Simulation summary

crystal & space group & functional & shear modulus [GPa] & elastic modulus [GPa] \\
\hline
Ni4Ta2O9 & P-3c1 & r2SCAN & 75 & 200 \\